Computed values

normal Si-Si bond in the near-interface region of SiO2 on (001)-oriented Si (model 3), 1.6 Å into the Si from interface 1, total charge 0, reaction: Si-Si + H2S → Si-SH + H-Si / RPBE (remark: one path at one site in one model; an end point may not be fully relaxed; more than one step, with one saddle converged; not checked against measurements) / energy of the transition state relative to the neutral site alone and H2S in the gas 3.66 eV